Calculated properties

Crystal  System  Method  Remark  Core-level Cu 2p3/2 binding energy (from the Fermi level, calibrated to one measured line) [eV]  Core-level Cu 2p3/2 binding-energy shift (relative to the substrate's own line) [eV]  Initial-state part of the Cu 2p3/2 shift (relative to the substrate's own line) [eV]  Final-state (screening) part of the Cu 2p3/2 shift (relative to the substrate's own line) [eV]
clean Cu(110)  surface Cu atom (bonded to 11 Cu, and to Si of the adsorbate; 1.2 Å below the adsorbate-free surface's top heavy atom) beside the adsorbed product of the step SiH2Cl2 → SiH2Cl* + Cl*, coverage 0.93 per nm²  r2SCAN ΔSCF on r2SCAN+rVV10 geometries  its lab check passed, but had no case like this; the product may have lower forms  933.09  0.29  0.39  -0.10